Calculated properties

Compound & Case & Theory & Remark & O 1s core-level binding energy shift relative to the O average in the defect-free film [eV] \\
\hline
amorphous InGaZnO4 (cooled at 270 K/ps) & O atom (of a hydroxyl; neighbours Zn at 2.09 Å (which has 4 O), In at 2.18 Å (5 O), In at 2.23 Å (5 O); H at 1.027 Å; 1.03 Å from the defect) at interstitial H (charge +1; as a hydroxyl; nearest metals In at 2.4 Å, In at 2.6 Å, Zn at 2.8 Å, Zn at 2.8 Å and Ga at 2.8 Å) & r2SCAN ΔSCF & a learned potential made the glass; without the cell's charged background, about 0.2 eV higher per unit of positive charge & 1.27 \\